Simulation summary

Sc3AlO (P63/mmc); r²SCAN; magnitude of CQ(Al) 1.21 MHz; highest pure quadrupole resonance frequency of aluminum 0.364 MHz; Vzz(O) -2.96 ×10²¹ V/m²; electric field gradient asymmetry η at the oxygen nucleus 0.00; magnitude of CQ(O) 1.83 MHz; highest pure quadrupole resonance frequency of oxygen 0.549 MHz
CaLaBi (#139); r2SCAN+rVV10; average imaginary part of the interband relative permittivity (800–2500 nm) 9.6